{"compound": "carbon substituting for silicon with added hydrogen close to the interface of SiO2 with the (0001) and (000-1) faces of 4H-SiC", "system": "depth 0.8 Å in the 4H-SiC, SiO2 on Si-face (0001), interface 1", "method": "TASK", "remark": "one site in one model; the passivant doesn't stay bonded at the defect; the same calculation in HSE06 missed its lab check", "transition level above valence band of 4H-SiC (+1/0) [eV]": 0.99, "transition level above valence band of 4H-SiC (0/-1) [eV]": 1.33}